According to DFT-r2SCAN, Sr5Ni4Zn (space group C2/m) has a shortest Ni–Ni distance of 2.34 Å, a nearest-neighbour Ni–Zn distance of 2.38 Å and a nearest-neighbour Sr–Ni distance of 2.85 Å.
According to r²SCAN + SOC, YCoSi (space group P4/nmm, no. 129) has a magnetocrystalline anisotropy constant of 0.084 MJ/m³ and a MAE of 0.028 meV per magnetic atom.
At the DFT-r2SCAN level, Ca2PtSn2 (space group C2/m) shows a principal component of the electric field gradient at the platinum site of 17.5 ×10²¹ V/m² and a Pt quadrupolar asymmetry parameter ηQ of 0.23.
At the r²SCAN + SOC level, Rb₂TcI₄Br₂ (space group C2/m, no. 12) shows a Tc orbital moment for magnetization along [3 0 −1] of 0.108 μ_B, a Br orbital moment for magnetization along [3 0 −1] of 0.008 μ_B and a Tc orbital moment for magnetization along the b axis of 0.062 μ_B.
According to HSE06+D3, LaAuSb₂ (space group P4/nmm, no. 129) has a shear modulus (isotropic average) of 45.7 GPa, an aggregate Young's modulus of 116 GPa, an isotropic Poisson's ratio of 0.272, a stiffness matrix element C11 of 151 GPa, a stiffness matrix element C12 of 66.0 GPa and a stiffness matrix element C13 of 57.4 GPa.
At the r²SCAN + SOC level, PdGaRhO6 (space group P42nm) shows an orbital magnetic moment of rhodium with spins along c of 0.043 μ_B.
At the G₀W₀@PBE level, sulvanite copper niobium sulfide (r²SCAN-relaxed geometry) shows a computed smallest valence-to-conduction band separation at the same k-point of 3.23 eV.
According to r²SCAN+rVV10 with dielectric-dependent hybrid r²SCAN band edges, the AgGaSe₂(101) [I-42d]/MgGeP₂(101) [I-42d] interface, fit 2 (remark: this method missed its lab check) has a valence band step from the substrate to the film of 0.14 eV.
According to r²SCAN+U, szomolnokite (FeSO₄·H₂O) (space group C2/c, no. 15) (T/K = 300) has a Γ_4ph as a percentage of Γ_total for heat-carrying phonons of 16 and a Wigner coherence term as a percentage of total κL of 11.
According to DFT-r2SCAN, RbGaCr₂O₈ (space group C2/m, no. 12) (T/K = 300) has a median heat-carrier lifetime in the most thermally conductive direction of 1.4 ps.
At the r²SCAN with HSE06 band edges level, Al_{Ge} in titanite-type CaGe₂O₅ (space group C2/c, no. 15) (4a site (0, 0, 0), most favorable growth conditions for the defect) (remark: further charges may be stable) shows a formation energy at the VBM for charge state 0 of 1.45 eV and a formation energy at the VBM for charge state -1 of 3.13 eV.
At the r²SCAN with HSE06 band edges level, O_{N} in MgZrN₂ (space group R-3m, no. 166) (in the growth limit that most favours this defect) (remark: further charges may be stable) shows a formation energy for EF in the middle of the band gap of -0.19 eV.